Task: estimate the AM05 result for Zr2CoSi2 (C2/m) (-3% uniaxial strain along [100], other dimensions held).
Answer: average DOS within approximately ±0.2 eV of the Fermi level 0.682 states/eV per atom

Q: What does LDA+U give for cubic perovskite SrFeO3 (Pm-3m)?
A: The average DOS within approximately ±0.2 eV of the Fermi level is 0.253 states/eV per atom, the DOS spin polarization near E_F is 14.40 % and the highest spin magnetic moment among all atomic sites is 3.801 μB.
As measured, SrFeO3 (Pm-3m) has an ordered moment of 2.7 μB (perovskite, for Fe, 77 K, helical spin structure).

Q: What does HSE06 give for orthorhombic TaSi2 (Cmcm, no. 63) (keeping the HfSi2 lattice)?
A: The average DOS within approximately ±0.2 eV of the Fermi level is 0.353 states/eV per atom.

Q: What does r²SCAN give for hexagonal Pt3Ru3MoTa (P-6m2, no. 187)?
A: The average DOS within approximately ±0.2 eV of the Fermi level is 0.570 states/eV per atom.

Q: What does HSE06 give for tetragonal Ga2NbMg (P4/mmm, no. 123)?
A: The average DOS within approximately ±0.2 eV of the Fermi level is 0.345 states/eV per atom and the mean Fermi velocity ⟨v_F⟩ is 7.628 10⁵ m/s.

Q: What does AM05 give for cubic AlY3 (Pm-3m, no. 221)?
A: The average DOS within approximately ±0.2 eV of the Fermi level is 1.194 states/eV per atom and the mean Fermi velocity ⟨v_F⟩ is 3.040 10⁵ m/s.

Q: What does LDA give for trigonal Zr3S4Te2 (P-3m1, no. 164) (under biaxial strain of +1% in the (0001) plane)?
A: The average DOS within approximately ±0.2 eV of the Fermi level is 0.268 states/eV per atom, the total energy per atom referenced to zero strain is 1.413 meV atom⁻¹ and the average of the two in-plane principal stresses (tension taken as positive) is 1.000 GPa.

Q: What does PBEsol give for hexagonal CdP2 (P63/mmc, no. 194)?
A: The average DOS within approximately ±0.2 eV of the Fermi level is 0.124 states/eV per atom.

Q: What does LDA give for tetragonal Al3Rh2Mo (P4/mmm, no. 123)?
A: The average DOS within approximately ±0.2 eV of the Fermi level is 0.707 states/eV per atom.

Task: estimate the PBEsol result for cubic PbV3 (Pm-3n, no. 223) (keeping the V3Pt lattice).
Answer: average DOS within approximately ±0.2 eV of the Fermi level 1.298 states/eV per atom

Task: estimate the HSE06 result for BaCuZnAs2 (I-4m2).
Answer: average DOS within approximately ±0.2 eV of the Fermi level 0.343 states/eV per atom

Q: What does PBEsol give for hexagonal ZnHf2N (P63/mmc, no. 194)?
A: The average DOS within approximately ±0.2 eV of the Fermi level is 0.393 states/eV per atom.

Task: estimate the LDA result for cubic InPdRuMg (F-43m, no. 216) (under biaxial strain of -0.8% in the (111) plane).
Answer: average DOS within approximately ±0.2 eV of the Fermi level 0.398 states/eV per atom, mean Fermi velocity ⟨v_F⟩ 5.743 10⁵ m/s, total energy per atom referenced to zero strain 2.192 meV atom⁻¹ and average of the two in-plane principal stresses (tension taken as positive) -2.682 GPa

Task: estimate the HSE06 result for Ti2GeC (R-3m).
Answer: average DOS within approximately ±0.2 eV of the Fermi level 0.406 states/eV per atom and mean Fermi velocity ⟨v_F⟩ 4.571 10⁵ m/s

Q: What does LDA (VWN) give for CaCdYZn (P4mm)?
A: The average DOS within approximately ±0.2 eV of the Fermi level is 0.794 states/eV per atom and the mean Fermi velocity ⟨v_F⟩ is 3.775 10⁵ m/s.

Task: estimate the HSEsol+SOC result for NbTa3 (P42/mmc).
Answer: average DOS within approximately ±0.2 eV of the Fermi level 0.615 states/eV per atom

Q: What does TM give for rhombohedral Ni3Ca2As (R-3m, no. 166) (keeping the Ca2Rh3As lattice)?
A: The average DOS within approximately ±0.2 eV of the Fermi level is 0.639 states/eV per atom.

Q: What does r²SCAN+rVV10 give for cubic InIr2Zr (Fm-3m, no. 225)?
A: The average DOS within approximately ±0.2 eV of the Fermi level is 0.947 states/eV per atom and the mean Fermi velocity ⟨v_F⟩ is 3.133 10⁵ m/s.

Q: What does LAK give for tetragonal AuCuBa2O4 (P4/mmm, no. 123)?
A: The average DOS within approximately ±0.2 eV of the Fermi level is 0.441 states/eV per atom, the DOS spin polarization near E_F is -72.66 % and the highest spin magnetic moment among all atomic sites is 0.200 μB.

Task: estimate the PBEsol result for rhombohedral ordered In0.6Al0.4Sb0.6As0.4 (R3m, no. 160) (pressurized to 1.5 GPa).
Answer: average DOS within approximately ±0.2 eV of the Fermi level 0.035 states/eV per atom

Q: What does HISS give for orthorhombic ordered MoGe0.5Si1.5 (Amm2, no. 38)?
A: The average DOS within approximately ±0.2 eV of the Fermi level is 0.048 states/eV per atom.

Task: estimate the r²SCAN result for orthorhombic NiRhIrHf (Pmmm, no. 47).
Answer: average DOS within approximately ±0.2 eV of the Fermi level 0.830 states/eV per atom, mean Fermi velocity ⟨v_F⟩ 3.665 10⁵ m/s, ħω_p (directional average) 5.150 eV and mean ρ_0 × λ over crystal directions 8.755 10⁻¹⁶ Ω m²

Q: What does PBEsol+SOC give for cubic GaFeGe (F-43m, no. 216)?
A: The average DOS within approximately ±0.2 eV of the Fermi level is 0.847 states/eV per atom and the mean Fermi velocity ⟨v_F⟩ is 4.167 10⁵ m/s.

Task: estimate the PBEsol result for hexagonal Ir3Ru3MoTa (P-6m2, no. 187).
Answer: average DOS within approximately ±0.2 eV of the Fermi level 0.782 states/eV per atom, modulus of rigidity (Hill average) 195.3 GPa, Hill-averaged Young's modulus 492.0 GPa, stiffness matrix element C11 599.7 GPa, stiffness matrix element C12 212.3 GPa and stiffness matrix element C13 197.1 GPa

Q: What does r²SCAN give for cubic ZnCuTiMg (F-43m, no. 216) (pressurized to 15 GPa)?
A: The average DOS within approximately ±0.2 eV of the Fermi level is 0.455 states/eV per atom and the mean Fermi velocity ⟨v_F⟩ is 4.697 10⁵ m/s.

Q: What does rVV10 give for monoclinic ReSeTe (Pm, no. 6)?
A: The average DOS within approximately ±0.2 eV of the Fermi level is 0.305 states/eV per atom, the modulus of rigidity (Hill average) is 22.14 GPa, the Hill-averaged Young's modulus is 56.89 GPa and the isotropic Poisson ratio (VRH) is 0.285.

Task: estimate the LDA result for LiCaRuGa3 (R3m) (-0.75% biaxial strain in the (0001) plane).
Answer: average DOS within approximately ±0.2 eV of the Fermi level 0.616 states/eV per atom

Q: What does MS0 give for Hf2InC MAX phase (P63/mmc)?
A: The average DOS within approximately ±0.2 eV of the Fermi level is 0.230 states/eV per atom.

Task: estimate the vdW-DF3-opt2 result for monoclinic Nb7Ta2 (C2/m, no. 12) (under biaxial strain of -2% in the (100) plane).
Answer: average DOS within approximately ±0.2 eV of the Fermi level 1.478 states/eV per atom

Q: What does r²SCAN give for orthorhombic PtCoGeSi (Pmc21, no. 26)?
A: The average DOS within approximately ±0.2 eV of the Fermi level is 0.194 states/eV per atom.

Task: estimate the LDA result for TiCu (P21/m) (on the lattice of TiPt).
Answer: average DOS within approximately ±0.2 eV of the Fermi level 1.291 states/eV per atom, mean Fermi velocity ⟨v_F⟩ 2.430 10⁵ m/s, DOS spin polarization near E_F 1.75 % and highest spin magnetic moment among all atomic sites 0.106 μB

Q: What does MS-B86bl give for tetragonal AlMn3Cr2 (P4/mmm, no. 123) (under biaxial strain of -1.5% in the (001) plane)?
A: The average DOS within approximately ±0.2 eV of the Fermi level is 0.473 states/eV per atom, the total energy per atom referenced to zero strain is 9.536 meV atom⁻¹ and the average of the two in-plane principal stresses (tension taken as positive) is -8.574 GPa.